{"compound": "cubic Ta₃Al", "space_group": "Pm3̄n", "method": "r2SCAN+rVV10", "density ρ [g/cm3]": 13.72, "energy relative to the most stable decomposition products [meV per atom]": 78, "atomization energy per atom [eV/atom]": 7.34, "Fermi-level density of states [per eV per atom]": 1.34}
{"compound": "monoclinic AcBi₃S₆", "space_group": "P2₁/m", "method": "r2SCAN", "density ρ [g/cm3]": 6.52, "energy relative to the most stable decomposition products [meV per atom]": 41, "atomization energy per atom [eV/atom]": 3.72}